DFT results

- interstitial F in amorphous InGaZnO4, Fermi level at the conduction band minimum, against ½F2: r2SCAN (remark: a learned potential made the glass; not checked against measurements) standard deviation over sites of the formation energy (charge -1) 0.20 eV